Simulation summary

With hybrid DFT (HSE06), we obtain for hydrogen interstitial close to the amorphous Al2O3/amorphous SiO2 interface (1.5 Å into the amorphous Al2O3 from interface 1, bonded to 1 O at charge +1, bonded to 2 Al at charge -1) (remark: one site in one model; the H stays a proton, with its electrons on the stack's own atoms) a net spin magnetic moment in charge state 0 of 1 Bohr magnetons, a length of the shortest bond formed by the H atom, with O, charge state 0 of 0.965 angstrom, an IAO charge of the H atom, charge state 0 of 0.36 e and a largest atomic Hirshfeld spin population, on Al, charge state 0 of 0.45 Bohr magnetons. Calculations on an O atom (bonded to 2 In and 2 Ga; to 1 In and 2 Ga without the defect; 3.20 Å from the defect) at an O vacancy (charge +2; the missing O was bonded to 1 In and 2 Ga; nearest metals Ga at 1.9 Å, Ga at 2.1 Å, In at 2.4 Å, In at 3.4 Å and In at 3.6 Å) in In-Ga-O in the amorphous phase (In:Ga at. ratio 1:1) with DFT (r2SCAN) (remark: not checked against measurements; a learned potential made the glass; without the cell's charged background, about 0.2 eV higher per unit of positive charge; with the core hole its sign may differ) yield an initial-state O 1s core-level shift (CLS) from the mean O binding energy in the defect-free film of 0.49 eV and a change in the atom's initial-state O 1s binding energy on introducing the defect of 0.47 eV.